Relaxed structures from a DFT study of N on O's site next to Sr on Hf's site in HfO2 (P21/c); on the O site with 3 Hf at 2.04 to 2.14 Å

They can include metastable forms, forms that only their symmetry keeps from distorting, and reference structures, such as a clean host or a free molecule. Many lattices were held, and may come from another functional. Learned potentials proposed many of the starting structures, and made any amorphous part.

A supercell with the defect (47 Hf, 1 N, 95 O and 1 Sr atoms, charge -1), relaxed in r2SCAN:
144
Lattice="-4.2489 10.3633 -5.2169 4.2489 10.3633 5.2169 11.0918 -5.1816 -5.2374" pbc="T T T"
Hf 7.711 5.168 -8.715
O 6.113 6.452 -7.873
O 6.584 3.773 -7.685
O 6.67 9.028 -7.734
O 8.589 6.144 -7.106
O 8.45 0.877 -7.035
O 3.325 6.015 -6.995
O 8.428 11.278 -6.979
Hf 5.076 10.15 -6.76
Hf 5.036 4.968 -6.714
Hf 7.285 2.343 -6.281
Hf 2.187 7.568 -6.308
Hf 7.292 7.556 -6.314
O 3.917 3.406 -6.052
O 8.984 3.499 -6.062
O 9.022 -1.693 -6.026
O -1.198 8.635 -6.026
O 3.925 8.624 -6.045
O 9.011 8.643 -6.043
O 10.821 -3.79 -5.449
O 10.81 1.353 -5.386
O 0.728 11.481 -5.373
O 5.729 1.236 -5.328
O 0.617 6.431 -5.339
O 5.726 6.43 -5.31
O 10.836 6.456 -5.302
O 5.724 11.61 -5.34
O 10.839 11.639 -5.346
O 6.217 3.924 -5.117
O 1.13 9.043 -5.097
O 6.231 9.096 -5.125
O 8.046 1.725 -4.416
O 2.935 6.925 -4.418
O 8.05 6.882 -4.447
O 2.954 12.09 -4.414
O 8.011 12.102 -4.4
Hf 9.764 2.827 -4.161
Hf 9.723 13.142 -4.154
Hf 9.873 -2.352 -4.139
Hf 4.653 2.8 -4.135
Hf -0.432 7.965 -4.14
Hf 4.668 7.978 -4.135
Hf 9.768 7.988 -4.14
Sr -0.764 12.929 -4.077
Hf 4.654 13.174 -4.144
Hf 6.879 0.202 -3.691
Hf 11.967 0.274 -3.714
Hf 1.774 5.406 -3.73
Hf 6.861 5.387 -3.699
Hf 11.982 5.422 -3.698
Hf 1.796 10.573 -3.697
Hf 6.864 10.565 -3.705
Hf 11.954 10.578 -3.72
Hf 6.889 15.775 -3.713
O 3.513 4.363 -3.499
O 8.614 -0.874 -3.437
O 8.594 4.327 -3.433
O 3.507 9.486 -3.428
O 8.587 9.491 -3.428
O -1.552 9.565 -3.441
O 3.472 14.676 -3.432
O 8.591 14.679 -3.423
O 5.299 1.328 -2.739
O 10.372 1.366 -2.734
O 0.182 6.505 -2.744
O 5.303 6.512 -2.713
O 10.431 6.525 -2.712
O 5.322 11.696 -2.744
O 10.381 11.675 -2.734
O 5.305 16.881 -2.735
O 0.62 3.904 -2.605
O 0.329 11.543 -2.564
O 5.797 -1.342 -2.508
O 5.795 3.832 -2.539
O 10.907 3.866 -2.519
O 0.698 8.979 -2.497
O 5.812 9.014 -2.511
O 10.9 9.029 -2.493
O 5.795 14.207 -2.525
O 0.712 14.264 -2.408
O 2.508 0.853 -1.811
O 7.612 0.854 -1.812
O 7.618 6.047 -1.815
O 2.499 6.051 -1.821
O 12.774 6.077 -1.814
O 7.602 11.199 -1.792
O 2.611 11.285 -1.818
O 2.513 16.428 -1.803
Hf 4.225 15.336 -1.557
Hf 4.239 -0.239 -1.538
Hf 4.236 4.941 -1.525
Hf -0.913 5.009 -1.536
Hf 9.333 4.969 -1.531
Hf 4.243 10.149 -1.534
Hf 9.327 10.129 -1.526
Hf -0.805 10.153 -1.48
Hf -0.923 15.344 -1.542
Hf 1.339 2.453 -1.335
Hf 6.409 2.381 -1.069
Hf 11.507 2.39 -1.101
Hf 1.345 7.548 -1.102
Hf 6.427 7.532 -1.081
Hf 11.581 7.576 -1.071
Hf 1.326 12.747 -1.103
Hf 6.432 12.735 -1.111
Hf 1.337 17.906 -1.094
O 2.993 3.454 -1.032
O 8.185 3.438 -0.836
O 13.251 3.467 -0.824
O 8.157 8.61 -0.825
O 3.054 8.656 -0.814
O 3.054 13.837 -0.824
O 4.826 6.447 -0.109
O 10.002 6.439 -0.115
O 4.888 11.615 -0.138
O 5.42 3.962 0.018
O 0.211 4.076 0.034
O 10.476 3.942 0.1
O 0.252 9.144 0.116
O 5.371 9.097 0.106
O 10.467 9.095 0.111
O 0.222 14.286 0.145
O 5.375 14.292 0.069
O 0.207 19.506 0.123
N 1.013 1.682 0.587
O 7.164 6.869 0.798
O 12.349 6.903 0.81
O 2.033 6.977 0.812
O 2.076 12.078 0.79
O 7.164 12.104 0.821
O 2.047 17.299 0.83
Hf 3.769 13.192 1.032
Hf 3.795 7.977 1.076
Hf 8.881 7.96 1.067
Hf 5.941 5.322 1.51
Hf 6.018 10.566 1.491
O 2.561 4.521 1.834
O 2.611 9.491 1.812
O 7.733 9.484 1.771
O 2.567 14.672 1.79
O 4.437 11.693 2.416
O 4.434 6.539 2.503
O 4.934 9.03 2.717
Hf 3.35 10.099 3.659
